First-principles data

[HSE] ordered ScAl0.5Ga0.5O3 in R3 (remark: doubtful: it includes the strain energy of another functional's geometry): Sc3GaO6–Al3GaO6 mixing energy (R3 endmembers as reference) = 18.25 meV atom⁻¹
[DFT-LDA] ordered Hg0.5Zn0.5S0.5Te0.5 in Pmm2, substitutional gallium impurity at the zinc site (Ga_{Zn}), 1 in 8 (remark: doubtful: it includes the strain energy of another functional's geometry): substitution energy E_sub = 0.8 eV
[PET-OMAD-S+D3(BJ) (machine-learned potential)] TaNb2P3 in C2: E_form = -1.1 eV per atom
[HSE06@PBE] Na4LiF5 in R-3m, neutral Li-on-Na antisite (site 2 of 2), 30-atom cell: calculated maximum gap around the Fermi energy = 8.621 eV, calculated HOMO-LUMO energy gap ΔEHL = 8.621 eV
[GGA-PBE] (10-11) GeSb2Te4 surface in R-3m, 3.7 Å film: workfunction = 4.6 eV
[GGA-PBEsol] BaIn2SiGe in I4mm: DOS within ~0.4 eV of EF = 0.393 states/eV per atom
[PET-OMat-S (machine-learned potential)] ordered In0.25Ga0.125Al0.625N in P3m1, neutral nitrogen monovacancy (V_{N}) (site 7 of 8), 48-atom cell, from the pure elements: formation energy E_f = 4.6 eV
[MACE-MPA-0 (machine-learned potential)] TiHfCN in R3m, neutral antisite hafnium on the titanium sublattice (Hf_{Ti}), 28-atom cell, from the pure elements: formation energy E_f = -0.2 eV
[DFT-LDA] MgCdZnO3 in P-3m1, Ga substituting for Cd, 12.5% Ga: calculated maximum gap around the Fermi energy = 0.412 eV, calculated HOMO-LUMO energy gap ΔEHL = 0.000 eV
[PBE+D3(BJ)] WMoSe2Te2 in P3m1, neutral Te-on-Se antisite (next to 3 Mo), 24-atom cell, from the pure elements: formation energy E_f = 0.6 eV
[DFT-LDA] GaAs in I-4m2, substitutional zinc impurity at the gallium site (Zn_{Ga}), under -3% of biaxial strain in the (001) plane, 1 in 16 (remark: doubtful: it includes the strain energy of another functional's geometry): substitution energy E_sub = 0.5 eV
[GGA-PBE] rutile (TiO2), (0 0 1) slab, 7.4 Å film: surface formation energy = 1.6 J/m2 [experiment: TiO2 (rutile, P42/mnm): mean surface energy = 2.2 J/m² (calorimetry)]